Within r2SCAN, the 197Au Mössbauer spectrum of LaAu2 in P6/mmm is found to have a quadrupole splitting ΔE_Q of Au of 3.77 mm/s, a V_zz at the Au nucleus of 35.6 ×10²¹ V/m² and a quadrupole asymmetry parameter for gold of 0.00.

Recoil-free γ-ray resonance absorption by gold-197 in Eu₂Au₆Al₃ in R3̄c was studied in r2SCAN, where its quadrupole splitting ΔE_Q of Au equals 2.25 mm/s, its V_zz at the Au nucleus equals 19.8 ×10²¹ V/m² and its quadrupole asymmetry parameter for gold equals 0.66.

Recoil-free γ-ray resonance absorption by iridium-193 in Ni₂IrZn₈ in C2/m was studied in r2SCAN, where its quadrupole splitting ΔE_Q of Ir equals -1.63 mm/s, its V_zz at the Ir nucleus equals -10.5 ×10²¹ V/m² and its quadrupole asymmetry parameter for iridium equals 0.16.

Within r2SCAN, recoil-free γ-ray resonance absorption by iridium-193 in RhIrAs₆ in C2/m is found to have a quadrupole splitting ΔE_Q of Ir of -0.37 mm/s, a V_zz at the Ir nucleus of -2.38 ×10²¹ V/m² and a quadrupole asymmetry parameter for iridium of 0.14.

Within r2SCAN, the 197Au Mössbauer spectrum of MnAg2Au in I-4m2 is found to have a quadrupole splitting ΔE_Q of Au of -0.13 mm/s, a V_zz at the Au nucleus of -1.18 ×10²¹ V/m² and a quadrupole asymmetry parameter for gold of 0.65.

Recoil-free γ-ray resonance absorption by gold-197 in Sc₃Au₄Ge₂Si₂ in Immm was studied in r2SCAN, where its quadrupole splitting ΔE_Q of Au equals -0.90 mm/s, its V_zz at the Au nucleus equals -8.40 ×10²¹ V/m² and its quadrupole asymmetry parameter for gold equals 0.29.

Recoil-free γ-ray resonance absorption by gold-197 in Ba₂AgAu in P2₁/m was studied in r2SCAN, where its quadrupole splitting ΔE_Q of Au equals 1.10 mm/s, its V_zz at the Au nucleus equals 10.3 ×10²¹ V/m² and its quadrupole asymmetry parameter for gold equals 0.21.

Within r2SCAN, recoil-free γ-ray resonance absorption by gold-197 in SrYAuSi₃ in Fmmm is found to have a quadrupole splitting ΔE_Q of Au of 2.79 mm/s, a V_zz at the Au nucleus of 26.2 ×10²¹ V/m² and a quadrupole asymmetry parameter for gold of 0.14.